DFT results

hydroxylated wurtzite ZnO(0001) (5.6 bridging OH/nm²), reaction O-H* + HfCl4 → O-HfCl3* + HCl, 1.08 nm² cell; optB88-vdW//r2SCAN+rVV10 (remark: not checked against measurements; other bonds change too; the polar slab has an unscreened field); reaction energy from the separated reactants to the adsorbed products: -2.81 eV; overall reaction energy, separated reactants to separated products: -2.05 eV; energy required to desorb the gaseous product: 0.77 eV
gas-phase reaction SiI3CH2CHCH2 → SiI2CHCHCH2 + HI; PBE0-D3(BJ); TS imaginary mode frequency (absolute value): 552 cm^-1; transition-state C–H bond length for the bond being broken: 1.467 Å; transition-state Si–I bond length for the bond being broken: 4.045 Å; dTS(I-H), forming bond: 1.842 Å
amorphous Si3N4 with 4.3 NH2 and 4.3 NH per nm², reaction N-H* + SiMe3Cl → N-SiMe3* + HCl (SiMe3Cl = chlorotrimethylsilane), 1.16 nm² cell; ωB97M-V//r2SCAN+rVV10 (remark: not checked against measurements; its edge-sharing tetrahedra may be unusually reactive; one patch of a glass that a learned potential made; the adsorbed by-product has given its proton to another atom; the slab has a lower form); reaction energy from the separated reactants to the adsorbed products: -0.65 eV; energy required to desorb the gaseous product: 0.69 eV
3C-carborundum (F4̄3m, cubic), migration of the Li interstitial, path: the lowest for long-range travel, charge +1; r²SCAN (remark: not checked against measurements); lowest principal value of the elastic dipole difference, saddle point minus orientation-averaged ground state (positive = expansive): -4.1 eV; middle eigenvalue of ΔP = P_saddle − ⟨P_ground state⟩, with ⟨ ⟩ the average over orientations (positive for lattice expansion): 5.5 eV; largest eigenvalue of ΔPij = Pij(saddle) − ⟨Pij(ground state)⟩ averaged over orientations (positive for lattice expansion): 5.5 eV
p(2×2) asymmetric-dimer phase of bare Si(100), band of the Si-Cl stretch of Cl bonded to Si (mixed with the motion of the slab's own bonds; one mode per cell) at the reacting site after the step MoO2Cl2 → MoO2Cl* + Cl*, 1.2 nm² cell; rev-vdW-DF2 (remark: the product may have lower forms); harmonic frequency ω: 508 cm^-1
O vacancy close to the interface between SiO₂ and 4H-SiC(11̄00), 0.3 Å into the amorphous SiO2 from interface 2, at a site bonded to 2 Si; r²SCAN (remark: one site in one model; the same calculation in HSE06 missed its lab check); effective correlation energy U_eff at charge state +1: -0.03 eV
metal-insulator-metal stack (amorphous SiO₂, TiN(001) electrodes, O excess of 1.7 atoms/nm²), Si atom (bonded to 2 O at 1.63 to 1.73 Å, 1 C at 1.74 Å and 1 N at 1.83 Å; bonded to the added C; 1.9 Å into the amorphous SiO2 from the electrode's outer plane) at C on O's site (2.7 Å into the amorphous SiO2 from the electrode's outer plane) in a stack; LAK ΔSCF on r2SCAN geometries (remark: atoms' shifts narrowly missed their lab check; one small model of the interface; atoms move off their sites; the frozen core made Si's shifts 12% too large in test molecules); Si 2p CLS vs. the same atom with the defect absent: -1.45 eV
gaseous SiMe3(OCH2CF3), name: trimethyl(2,2,2-trifluoroethoxy)silane; PBE0-D3(BJ)//ωB97X-D3(BJ) (remark: not checked against measurements); IE_v: 9.82 eV; adiabatic ionization energy: 9.25 eV
wurtzite AlN with O on 6.25% of the anion sites and compensating vacancies on 2.08% of the cation sites, (0001) film at +2% biaxial strain, Al47N45O3 cell; HSE06 on r2SCAN+rVV10 geometries (remark: this method missed its lab check); computed bandgap (counting any defect levels): 4.40 eV
XeF₂ adsorption on AlN(0001) covered by NH₂ on 0.75 and NH₃ on 0.25 of the top Al atoms, coverage 1.00 per nm², intact; RPBE-D3//r2SCAN+rVV10 (remark: not checked against measurements; the slab has an unscreened polarization field; at best metastable, as a reacted form is lower in r2SCAN+rVV10); ΔE_ads (negative means binding): -0.29 eV
hydroxylated monoclinic HfO2(-111), with 2.3 terminal OH and 2.3 bridging OH per nm², C atom (in CH3O3S; bonded to 3 H and S) of the adsorbed product of the step OH* + MeSO3H → O3SMe* + H2O, coverage 0.76 per nm²; r2SCAN on r2SCAN+rVV10 geometries (remark: the product may have lower forms); net Bader charge of the carbon atom in the ground state: -0.19 e; Bader charge of C with the core hole (hole charge included): -1.18 e; ΔN_Bader of the adsorbate (core-hole state minus ground state, overestimates charge transfer): 0.12
Gd-doped tetragonal (P42/nmc) ZrO₂ with Gd on 12.5% of cation sites and compensating vacancies on 3.12% of O sites, clamped to the polar phase's (001) plane at 0% biaxial strain, in its own lowest orientation, one quasi-random Zr28Gd4O62 cell; r2SCAN+rVV10 (remark: the tetragonal cell is distorted, and is tetragonal only on average); average Bader charge per Gd atom: 2.22 e; average Bader charge per Zr atom: 2.69 e; average Bader charge per O atom: -1.36 e